Simulation summary

Compound, Symmetry, Method, Remark, Result
AlCsPH, No. 186, HSE, -, computed direct band gap 2.93 eV; computed E_g (with SOC) 2.54 eV
indium aluminum sulfide (InAlS3), No. 11, HSE, -, computed direct band gap 2.81 eV; computed E_g (with SOC) 2.79 eV
scandium vanadium oxide (ScV2O6), No. 8, HSE, -, computed direct band gap 2.05 eV
silver nickel vanadium selenide (Ag2NiVSe4), No. 111, HSE, -, computed direct band gap 1.38 eV
RbNdMo2O8, Pbcn, r²SCAN, 4f levels left out, computed direct band gap 4.07 eV
TaCs2SBr5, No. 107, HSE, -, computed direct band gap 2.87 eV; computed E_g (with SOC) 2.73 eV; computed minimum direct band gap with spin-orbit coupling 2.78 eV
Na2Rb3I3Cl2, No. 139, HSE, -, computed direct band gap 4.74 eV; computed E_g (with SOC) 4.41 eV; computed minimum direct band gap with spin-orbit coupling 4.41 eV
potassium barium chromium oxide (K2BaCr2O8), No. 166, HSE, -, computed direct band gap 4.57 eV; computed E_g (with SOC) 4.39 eV
NpCl2F, No. 8, HSE, -, computed direct band gap 3.58 eV
PdSO3, C2/m, HSE, -, computed direct band gap 2.28 eV; computed E_g (with SOC) 2.27 eV
TiFeRuSi, F-43m, HSE, -, computed direct band gap 1.77 eV; computed E_g (with SOC) 1.36 eV
lead rhodium plutonium oxide (PbRhPuO6), No. 163, HSE, -, computed direct band gap 1.68 eV